Simulation summary

| Compound | Symmetry | System | Method | Surface energy per unit area [J/m²] |
|---|---|---|---|---|
| BaGe₂Pd(001) slab | Pmmn | - | r2SCAN meta-GGA | 0.50 |
| InNaSe₂(101̄1) slab | R3̄m | - | r2SCAN+rVV10 | 0.53 |
| Ge₃Mg₂O₈(311̄) slab | C2/m | - | r2SCAN meta-GGA | 1.06 |
| Ga₂SSi(110) slab | I4̄2d | - | r2SCAN meta-GGA | 0.76 |
| CuPr₂Si₂(001) slab | C2/m | - | r2SCAN meta-GGA | 1.07 |
| HfNTi₄(113̄) slab | C2/c | - | DFT (PBEsol) | 2.34 |
| N₂SrZr(100) slab | P4/nmm | - | r2SCAN+rVV10 | 1.28 |
| Mn₄Si₂Tb(211) slab | P4₂/mnm | - | r2SCAN meta-GGA | 1.61 |
| Hf2CuGe4 | Cmcm | (010) surface | r2SCAN meta-GGA | 1.32 |
| Ni₂Se₃(101̄3) slab | P3̄1c | - | r2SCAN meta-GGA | 0.50 |
| ScHf3N2 | P-3m1 | (10-11) surface | r2SCAN meta-GGA | 1.92 |
| Au2ZnAl2 | Pmmn | (101) surface | r2SCAN meta-GGA | 1.04 |